We ran ωB97M-V//PBE0-D3(BJ) on the gas-phase reaction Zr(NHtBu)4 → Zr(NH2)(NHtBu)3 + Me2C=CH2 (remark: not checked against measurements) and found that its ΔH^‡(298 K), single step is 279.9 kJ mol⁻¹, its Gibbs free energy of activation at 298 K and 1 bar (one step) is 280 kJ mol⁻¹, its Gibbs free energy of activation at 500 K and 1 bar (one step) is 279 kJ mol⁻¹ and its Gibbs free energy of activation at 700 K and 1 bar (one step) is 279 kJ mol⁻¹.
When the gas-phase reaction AsH2(vinyl) → AsH + C2H4 is calculated with CCSD(T)//PBE0-D3(BJ) (remark: not checked against measurements; the products need a change of spin), the ΔH^‡(298 K), single step is 168.2 kJ mol⁻¹.
When the gas-phase oxidative addition Ir(acac)(cod) + NH3 → IrH(acac)(NH2)(cod) (acac: acetylacetonate, cod: 1,5-cyclooctadiene) is calculated with ωB97M-V//ωB97X-D3(BJ) (remark: this method missed its lab check on activation energies), the 298 K activation enthalpy for the singlet channel measured from the separated-reactant asymptote is 136.5 kJ mol⁻¹.
When the gas-phase reaction Al(CH3CH(CH2)CH3)2Cl → AlH(CH3CH(CH2)CH3)Cl + CH3C(CH2)CH3 is calculated with r2SCAN+rVV10//PBE0-D3(BJ) (remark: the same calculation in ωB97M-V missed its lab check on main-group barriers; the saddle lies below the separated products), the ΔH‡_298 (single step) is 91.0 kJ mol⁻¹.
When the gas-phase reaction InH2(OMe) → InH3 + HCHO is calculated with CCSD(T)//PBE0-D3(BJ) (remark: not checked against measurements), the ΔH^‡(298 K), single step is 125.0 kJ mol⁻¹.
We ran CCSD(T)//PBE0-D3(BJ) on the gas-phase reaction HfEt4 → HfHEt3 + C2H4 (remark: not checked against measurements; the saddle lies below the separated products) and found that its ΔH^‡(298 K), single step is 105.8 kJ mol⁻¹.
When the oxidative addition Mo(CO)₅(g) + CH₄(g) → MoH(CH₃)(CO)₅(g) is calculated with ωB97M-V//ωB97X-D3(BJ) (remark: this method missed its lab check on activation energies), the 298 K activation enthalpy for the singlet channel measured from the separated-reactant asymptote is 94.1 kJ mol⁻¹.
When the gas-phase reaction SiH2Me2 + H2O → SiH2Me(OH) + CH4 is calculated with ωB97M-V//PBE0-D3(BJ) (remark: not checked against measurements; the barrier from the reactants' complex may be much higher), the ΔH^‡ at 298 K for one step, referenced to isolated reactants is 185.1 kJ mol⁻¹, the Gibbs free energy of activation at 298 K and 1 bar (one step, relative to separated reactants) is 227 kJ mol⁻¹, the Gibbs free energy of activation at 500 K and 1 bar (one step, relative to separated reactants) is 257 kJ mol⁻¹ and the Gibbs free energy of activation at 700 K and 1 bar (one step, relative to separated reactants) is 286 kJ mol⁻¹.